hexagonal MoSe2(0001) deposited on stannite Ag2ZnSnS4(001) by r2SCAN+rVV10 → W_sep 0.406 J/m2, minimum distance across the interface d_min 2.72 Å, interfacial dipole shift -0.470 eV
hexagonal Nd(0001) deposited on cubic CaO(100) by r2SCAN+rVV10 (remark: this method failed a lab check: work of separation) → W_sep 0.932 J/m2
orthorhombic SrSn(111) deposited on rhombohedral BaSnF6(11-20), coincidence cell 3 by r2SCAN+rVV10 (remark: this method failed a lab check: work of separation) → W_sep 0.953 J/m2
hexagonal ScB2(10-11) deposited on hexagonal WB2(0001) by r2SCAN+rVV10 → W_sep 4.07 J/m2, minimum distance across the interface d_min 2.13 Å, V_CPD -1.09 eV
cubic SrTiO3(110) deposited on tetragonal CuInS2(110) by r2SCAN+rVV10 → W_sep 1.15 J/m2, minimum distance across the interface d_min 2.23 Å, interfacial dipole shift -0.928 eV
Fm-3m Li2S(111) on P-3m1 Li2CeP2(0001) by r2SCAN+rVV10 → W_sep 0.957 J/m2, minimum distance across the interface d_min 2.41 Å, interfacial dipole shift 0.00602 eV
bcc Ta(100) deposited on orthorhombic AlGaN2(010) [wurtzite (10-10)] by r2SCAN+rVV10 (remark: this method failed a lab check: work of separation) → W_sep 3.10 J/m2
I4/mmm RbAgO(110) on Pnma GeSe(100) by r2SCAN+rVV10 → W_sep 0.373 J/m2, minimum distance across the interface d_min 2.91 Å, interfacial dipole shift -1.18 eV
cubic LiBr(100) deposited on cubic SiGe(110) by r2SCAN+rVV10 → W_sep 0.348 J/m2, minimum distance across the interface d_min 2.47 Å, interfacial dipole shift -1.08 eV
Fm-3m Ag(110) on Pnma MoO3(100) by r2SCAN+rVV10 (remark: this method failed a lab check: work of separation) → W_sep 0.800 J/m2
Fm-3m NaBr(110) on P-4m2 AlInAs2(100) [zincblende (110)], fit 2 by r2SCAN+rVV10 → W_sep 0.748 J/m2, minimum distance across the interface d_min 2.59 Å, interfacial dipole shift -1.71 eV
cubic ZnS(110) deposited on cubic Si(100), coincidence cell 3 by r2SCAN+rVV10 → W_sep 1.30 J/m2, minimum distance across the interface d_min 2.28 Å, interfacial dipole shift -0.248 eV